Calculated properties

[r2SCAN meta-GGA] Mg4HfPt15 (space group P4/mmm, No. 123): Hf 5d contribution to N(EF) in states per eV per Hf atom = 0.27, Pt 5d contribution to N(EF) in states per eV per Pt atom = 0.85
[r2SCAN meta-GGA] Zr2Ni4Al3 (space group Cmce, No. 64): Zr 4d contribution to N(EF) in states per eV per Zr atom = 1.18, Ni 3d contribution to N(EF) in states per eV per Ni atom = 0.62, Al 3p contribution to N(EF) in states per eV per Al atom = 0.42
[r2SCAN meta-GGA] Mn2NiRhN (space group P4/mmm, No. 123): Mn 3d contribution to N(EF) in states per eV per Mn atom = 0.20, Ni 3d contribution to N(EF) in states per eV per Ni atom = 0.67, Rh 4d contribution to N(EF) in states per eV per Rh atom = 0.77, N 2p contribution to N(EF) in states per eV per N atom = 0.10
[r2SCAN meta-GGA] LiRh2Zn3 (space group Cmmm, No. 65): Rh 4d contribution to N(EF) in states per eV per Rh atom = 0.33, Zn 3d contribution to N(EF) in states per eV per Zn atom = 0.011
[r2SCAN meta-GGA] Y3Mg (space group Immm, No. 71): Y 4d contribution to N(EF) in states per eV per Y atom = 1.08
[r2SCAN meta-GGA] SrCaAu6 (space group Pm-3): Sr 4d contribution to N(EF) in states per eV per Sr atom = 0.38, Ca 3d contribution to N(EF) in states per eV per Ca atom = 0.24, Au 5d contribution to N(EF) in states per eV per Au atom = 0.049
[r2SCAN+rVV10] LiTl3U2Se6 (space group C2/m): Tl 6s contribution to N(EF) in states per eV per Tl atom = 0.002, Tl 6p contribution to N(EF) in states per eV per Tl atom = 0.012, U 6d contribution to N(EF) in states per eV per U atom = 0.062, U 5f contribution to N(EF) in states per eV per U atom = 0.91, Se 4p contribution to N(EF) in states per eV per Se atom = 0.039
[r2SCAN meta-GGA] KCuMnS3 (space group P21/m, No. 11): Cu 3d contribution to N(EF) in states per eV per Cu atom = 0.22, Mn 3d contribution to N(EF) in states per eV per Mn atom = 0.41, S 3p contribution to N(EF) in states per eV per S atom = 0.32
[r2SCAN meta-GGA] ZrTi2Au (space group Ama2, No. 40): Zr 4d contribution to N(EF) in states per eV per Zr atom = 0.72, Ti 3d contribution to N(EF) in states per eV per Ti atom = 0.83, Au 5d contribution to N(EF) in states per eV per Au atom = 0.092
[r2SCAN meta-GGA] Mo2N (space group I41/amd): Mo 4d contribution to N(EF) in states per eV per Mo atom = 0.89, N 2p contribution to N(EF) in states per eV per N atom = 0.16
[r2SCAN+rVV10] BaInGe2S6 (space group C2/c): Ba 5d contribution to N(EF) in states per eV per Ba atom = 0.029, In 5s contribution to N(EF) in states per eV per In atom = 0.055, In 5p contribution to N(EF) in states per eV per In atom = 0.011, Ge 4s contribution to N(EF) in states per eV per Ge atom = 0.16, Ge 4p contribution to N(EF) in states per eV per Ge atom = 0.090, S 3p contribution to N(EF) in states per eV per S atom = 0.099
[r2SCAN meta-GGA] rhombohedral Y2Co17: Y 4d contribution to N(EF) in states per eV per Y atom = 0.53, Co 3d contribution to N(EF) in states per eV per Co atom = 0.82
[r2SCAN meta-GGA] Y5Ru2Rh (space group I4/mcm): Y 4d contribution to N(EF) in states per eV per Y atom = 0.50, Ru 4d contribution to N(EF) in states per eV per Ru atom = 0.42, Rh 4d contribution to N(EF) in states per eV per Rh atom = 0.15
[r2SCAN meta-GGA] Zr3FeRh2 (space group P4/mmm, No. 123): Zr 4d contribution to N(EF) in states per eV per Zr atom = 0.68, Fe 3d contribution to N(EF) in states per eV per Fe atom = 0.49, Rh 4d contribution to N(EF) in states per eV per Rh atom = 0.54
[r2SCAN meta-GGA] Pd6Cu2Ag (space group P-6m2, No. 187): Pd 4d contribution to N(EF) in states per eV per Pd atom = 1.26, Cu 3d contribution to N(EF) in states per eV per Cu atom = 0.37, Ag 4d contribution to N(EF) in states per eV per Ag atom = 0.058
[r2SCAN meta-GGA] Hf2IrCu (space group P21/m, No. 11): Hf 5d contribution to N(EF) in states per eV per Hf atom = 0.61, Ir 5d contribution to N(EF) in states per eV per Ir atom = 0.15, Cu 3d contribution to N(EF) in states per eV per Cu atom = 0.086
[r2SCAN meta-GGA] Hf5Mn4In (space group P4/mmm, No. 123): Hf 5d contribution to N(EF) in states per eV per Hf atom = 0.54, Mn 3d contribution to N(EF) in states per eV per Mn atom = 0.67, In 5s contribution to N(EF) in states per eV per In atom = 0.010, In 5p contribution to N(EF) in states per eV per In atom = 0.22
[r2SCAN meta-GGA] PrOs4Sb12 (space group Im-3, No. 204): Pr 5d contribution to N(EF) in states per eV per Pr atom = 0.16, Os 5d contribution to N(EF) in states per eV per Os atom = 0.88, Sb 5s contribution to N(EF) in states per eV per Sb atom = 0.012, Sb 5p contribution to N(EF) in states per eV per Sb atom = 0.46
[r2SCAN meta-GGA] Y4PtAu3 (space group Pmm2, No. 25): Y 4d contribution to N(EF) in states per eV per Y atom = 0.89, Pt 5d contribution to N(EF) in states per eV per Pt atom = 0.087, Au 5d contribution to N(EF) in states per eV per Au atom = 0.044
[r2SCAN meta-GGA] AuZnGe (space group F-43m): Au 5d contribution to N(EF) in states per eV per Au atom = 0.073, Zn 3d contribution to N(EF) in states per eV per Zn atom = 0.009, Ge 4s contribution to N(EF) in states per eV per Ge atom = 0.024, Ge 4p contribution to N(EF) in states per eV per Ge atom = 0.50
[r2SCAN meta-GGA] SrRhPdGa2 (space group I-4m2): Sr 4d contribution to N(EF) in states per eV per Sr atom = 0.37, Rh 4d contribution to N(EF) in states per eV per Rh atom = 0.36, Pd 4d contribution to N(EF) in states per eV per Pd atom = 0.11, Ga 4s contribution to N(EF) in states per eV per Ga atom = 0.053, Ga 4p contribution to N(EF) in states per eV per Ga atom = 0.41
[r2SCAN meta-GGA] Ga7Al5 (space group C2/m, No. 12): Ga 4s contribution to N(EF) in states per eV per Ga atom = 0.12, Ga 4p contribution to N(EF) in states per eV per Ga atom = 0.24, Al 3p contribution to N(EF) in states per eV per Al atom = 0.22
[r2SCAN meta-GGA] Ca3Rh2Si4 (space group C2/m, No. 12): Ca 3d contribution to N(EF) in states per eV per Ca atom = 0.35, Rh 4d contribution to N(EF) in states per eV per Rh atom = 0.36, Si 3p contribution to N(EF) in states per eV per Si atom = 0.35
[r2SCAN meta-GGA] V6Rh5Ir (space group C2/m): V 3d contribution to N(EF) in states per eV per V atom = 0.69, Rh 4d contribution to N(EF) in states per eV per Rh atom = 0.24, Ir 5d contribution to N(EF) in states per eV per Ir atom = 0.19